Computed values

Within r2SCAN+rVV10, phosphorus at an interstitial site (P(i)) in Ge13Sb13Te32 (space group P1, no. 1) is found to have a binding energy of a single interstitial P atom of -0.88 eV, a relaxation volume of one P interstitial of 22.0 Å^3 and a net spin moment change of the simulation cell after inserting one phosphorus atom of 0.00 μ_B.
Interstitial P in Ir2BeGa (space group Fm-3m) was studied in r²SCAN, where its binding energy of a single interstitial P atom equals -3.08 eV, its relaxation volume of one P interstitial equals 18.2 Å^3 and its net spin moment change of the simulation cell after inserting one phosphorus atom equals 0.00 μ_B.
Phosphorus at an interstitial site (P(i)) in Nb2O3 (space group C2/c, no. 15) was studied in r²SCAN (remark: with the framework broken), where its binding energy of a single interstitial P atom equals -3.96 eV.
Within r²SCAN, phosphorus at an interstitial site (P(i)) in ScTi2Al5 (space group I4/mmm, no. 139) (remark: with the framework broken) is found to have a binding energy of a single interstitial P atom of -0.65 eV.